Computed values

Cd3HgZn3S7 in R3m, neutral Cd-on-Zn antisite (site 3 of 3), 42-atom cell | HSE06 | theoretical largest spacing between adjacent energy levels near the Fermi level: 1.677 eV | theoretical HOMO-LUMO energy gap ΔEHL: 1.677 eV
monoclinic RuSe2 in C2/m, No. 12, two-dimensional (2D) nanosheet, 3 layers | HSE06+D3 | theoretical Eg: 1.0 eV [expt.: bulk RuSe2 (Pa-3): band gap 0.9 eV]